B3LYP gives monoclinic ordered Ge0.25Si0.75O2 [#5] ([001] axis strained by -3%, remaining dimensions unchanged) a calculated direct gap Eg,dir of 6.939 eV.